Simulation summary

Compound; Symmetry; Functional; Remark; Result
MgCoZn; No. 74; r2SCAN meta-GGA; metallic, and in good metals electrons carry most of the heat; "bulk over shear modulus 1.75; longitudinal sound speed 5.44 km/s; transverse sound speed 3.10 km/s; mean sound speed 3.45 km/s; Debye temperature 421 K; minimum lattice thermal conductivity 1.1 W/(m K)"
SrNiIn4; No. 63; r2SCAN meta-GGA; -; "unscreened plasma energy of free electrons 4.95 eV; least unscreened plasma energy over polarisations 4.03 eV; lowest plasmon 11.58 eV; plasmonic quality −ε1/ε2 at 633 nm 0.60; sunlight absorbed by an opaque piece 31 %; daylight through a 10 nm film 23 %"
CaAu2Sb; No. 47; r2SCAN meta-GGA; -; "permittivity at 633 nm (ε1) 1.7; permittivity at 633 nm (ε2) 17"
ScHfFeRh; No. 99; r2SCAN meta-GGA; -; volume 16.1 Å³/atom
Sc2RuAl; No. 225; r2SCAN meta-GGA; -; "absorption of a small sphere in water (400 to 700 nm) 12 μm²/μm³; absorption of a small sphere in water (700 to 1350 nm) 7.2 μm²/μm³"
Na2Ca2NpO6; No. 12; r²SCAN+U; -; "field gradient Vzz (Na) -0.67 ×10²¹ V/m²; field gradient's asymmetry (Na) 0.27; quadrupole coupling size (Na) 1.70 MHz; highest NQR line (Na) 0.859 MHz; field gradient Vzz (Ca) 3.23 ×10²¹ V/m²; field gradient's asymmetry (Ca) 0.04"
C5H5NS; P21/c; r²SCAN+rVV10; -; "field gradient Vzz (N) 2.80 ×10²¹ V/m²; field gradient's asymmetry (N) 0.88; quadrupole coupling size (N) 1.38 MHz; highest NQR line (N) 1.34 MHz; field gradient Vzz (S) 18.7 ×10²¹ V/m²; field gradient's asymmetry (S) 0.73"
brannerite-type MgV2O6; C2/m; r²SCAN+rVV10; -; electron effective mass 2.80 m_e